DFT results

- kiddcreekite (Cu6SnWS8), neutral W vacancy (VW), W-rich: r2SCAN formation enthalpy 4.3 eV
- β-Ga2O3 [C2/m, #12], Mg dopant on a Ga site next to a Ca dopant on a Ga site (MgGa–CaGa): PBE0 Eb (energy cost of separating the pair) for Ca_Ga^0 + Mg_Ga^0 -> (Ca_Ga-Mg_Ga)^0 0.17 eV, Eb (energy cost of separating the pair) for Ca_Ga^- + Mg_Ga^0 -> (Ca_Ga-Mg_Ga)^- -0.09 eV, Eb (energy cost of separating the pair) for Ca_Ga^- + Mg_Ga^- -> (Ca_Ga-Mg_Ga)^2- -0.46 eV
- CsBiNb2O7 [Pmc21], (210) surface, ending in half a plane of O over NbO2: r2SCAN E − E_VBM of occupied surface states 0.49 eV, half the trace of the surface stress tensor (tensile positive) -0.1 N/m
- CoPt0.25Sn0.75F6 [R-3], random alloy: r²SCAN+U volume per atom 13 Å^3/atom
- orthorhombic-I ZrO2 [Pbca, #61], native O interstitial (O_i), in the growth environment that most promotes this defect: r²SCAN with HSE06 band edges (remark: further charges may be stable) E_form (EF at midgap) 2.20 eV
- CdTe, Al migration by the vacancy mechanism, zinc-blende, on Cd's site, paired with a vacancy of Cd, charge -1: CCSD(T) embedded in RPA+ (remark: this method missed its lab check) migration energy for three-dimensional diffusion 1.66 eV
- W3MoS8 [P-6m2], (0001) surface, ending in S over W, S, S and Mo, from the bulk band edges: r²SCAN+rVV10 ionization energy 5.3 eV
- Lu2Si2O7 [C2/m, #12], native Si interstitial (Si_i): HSE06 charge-state transition level (0/2−) referenced to the VBM 5.37 eV, charge-state transition level (0/2−) under the CBM 1.16 eV
- cubic ScF3, Hf dopant on a Sc site (HfSc): r²SCAN with HSE06 band edges (remark: further charges may be stable) charge-state transition level (+/0) referenced to the VBM 7.48 eV, donor ionization energy (+/0) 1.32 eV
- Na14Mg2Te9 [P-3, #147], Al dopant on a Mg site (AlMg), in the growth environment that most promotes this defect: r²SCAN+rVV10 with HSE06 band edges (remark: further charges may be stable) E_form at the VBM (q = +1) -1.35 eV, E_form at the VBM (q = -1) 4.49 eV
- AgCrHfS4 [Imma], (001) surface, ending in Ag over Cr2S4, from the bulk band edges: r2SCAN electron affinity 4.6 eV
- SrMgSbF [P4/nmm, #129], H at an interstitial site (H_i): HSE06 charge-state transition level (+/−) referenced to the VBM 0.64 eV, charge-state transition level (+/−) under the CBM 1.04 eV
- AgMg2InTe4 [I-42m, #121], Te vacancy (VTe): r²SCAN+rVV10 with HSE06 band edges unpaired electron count at charge +2 0.00, unpaired electron count at charge 0 0.00, unpaired electron count at charge -1 1
- MgCdSi2P4 [I-4, #82], neutral Si vacancy (VSi), Wyckoff position 2b (0, 0, 0.5), in the Si-rich limit: r2SCAN (remark: ends as P on Si's site beside a vacancy of P) change in net magnetisation 0.0 μ_B
- PbAl2O4(010) [Ama2, #40], terminated by 2 Al over 3 O, from the bulk band edges: r2SCAN ionization energy 7.1 eV
- NiSi3P4 [I-42m], (110) surface, ending in Si2P2 over NiSiP2, from the bulk band edges: HSE06 electron affinity 4.2 eV
- monoclinic HfO2, native O interstitial (O_i): r²SCAN with HSE06 band edges charge-state transition level (2+/+) referenced to the VBM 0.60 eV, charge-state transition level (2+/+) under the CBM 5.08 eV, charge-state transition level (+/0) referenced to the VBM 1.00 eV, donor ionization energy (+/0) 4.69 eV, charge-state transition level (0/2−) referenced to the VBM 2.32 eV, charge-state transition level (0/2−) under the CBM 3.36 eV
- CsCl-type SmCd(111) [Pm-3m, #221], terminated by a half layer of Cd over Sm: r2SCAN surface energy per unit area 1.1 J m-2
- chalcopyrite AgInS2 [I-42d, #122], N dopant on a S site (NS), in the growth environment that most promotes this defect: r²SCAN with HSE06 band edges E_form (EF at midgap) 3.52 eV
- KNaThF6 [P-3], (10-10) surface, ending in F over half a plane of Na and F: r2SCAN out-of-plane displacement of outer fluorine atoms (positive away from the slab centre) -0.26 Å
- 1:2 ordered perovskite Ba3MgNb2O9, Mg vacancy (VMg): HSE06 charge-state transition level (4+/3+) referenced to the VBM 1.04 eV, charge-state transition level (4+/3+) under the CBM 3.23 eV
- AuSn3Se2(101) [I4/mmm, #139], terminated by a half layer of Sn over Se, Sn and Au: r²SCAN+rVV10 half the trace of the surface stress tensor (tensile positive) 0.3 N/m
- Na2MgCl4 [Pbam], (010) surface, ending in Na over Cl, from the bulk band edges: HSE06 electron affinity 1.9 eV
- galena (PbS) [Fm-3m, #225], Li dopant on a Pb site (LiPb), in the growth environment that most promotes this defect: r²SCAN+rVV10 with HSE06 band edges E_form at the VBM (q = 0) 0.33 eV, E_form at the VBM (q = -1) 0.34 eV
- Bi2Si3O9 [P63/m], (10-10) surface, ending in 2 O over Bi2O2, Si, O, Si, O and 2 O: r2SCAN E − E_VBM of occupied surface states 1.08 eV, energy of the lowest unoccupied surface state below the CBM 0.44 eV, half the trace of the surface stress tensor (tensile positive) 1.4 N/m
- AgTaO3 [P4/mbm], (101) surface, ending in O over AgTaO: r2SCAN out-of-plane displacement of outer oxygen atoms (positive away from the slab centre) 0.70 Å
- Ca4Bi2O [I4/mmm], Li on Ca's site, site 4c at 0 0.5 0: DD-RSH-CAM acceptor ionization energy (0/−) 0.00 eV, charge-state transition level (0/−) under the CBM 1.55 eV
- AgGa0.375Al0.625Se2 [I-42d, #122], random mixed crystal: HSE06 calculated SOC-corrected band gap 1.89 eV, calculated band-gap bowing 0.20 eV
- CaBi2O4 [C2/m, #12], native Bi interstitial (Bi_i): r²SCAN with HSE06 band edges (remark: further charges may be stable) charge-state transition level (3+/−) referenced to the VBM 2.52 eV, charge-state transition level (3+/−) under the CBM 0.40 eV, charge-state transition level (−/2−) referenced to the VBM 2.64 eV, charge-state transition level (−/2−) under the CBM 0.27 eV, charge-state transition level (2−/3−) referenced to the VBM 2.80 eV, charge-state transition level (2−/3−) under the CBM 0.11 eV
- MoTe0.233S1.767 [P6_3/mmc, #194], random mixed crystal: HSE06 calculated SOC-corrected band gap 1.48 eV, lowest direct bandgap Eg^dir at the computed k-points 2.74 eV, calculated band-gap bowing -0.31 eV
- DyBi2O4Br(001) [P4/mmm, #123], terminated by a half layer of Br over Bi, from the bulk band edges: HSE06 (remark: 4f levels left out) electron affinity 5.1 eV
- CaIr2Si2(101) [I4/mmm, #139], terminated by Si over Ir: r2SCAN half the trace of the surface stress tensor (tensile positive) -1.0 N/m